crystal	symmetry	system	theory	lowest Γ-point optical phonon wavenumber from vdW-corrected r2SCAN (negative values denote imaginary modes) [1/cm]	highest Γ-point phonon frequency without LO-TO splitting (r2SCAN) [1/cm]	lowest r2SCAN vibrational frequency among modes that double the unit cell (negative for an imaginary mode) [1/cm]	largest imaginary phonon frequency (r2SCAN, given as negative, 0 if none) [1/cm]	highest frequency in the r²SCAN phonon dispersion [1/cm]	average phonon frequency ⟨ω⟩ calculated with r2SCAN [1/cm]
CsSrAs	P4/nmm, #129	element: Cs	r²SCAN+rVV10, harmonic	33	159	15	0	181	90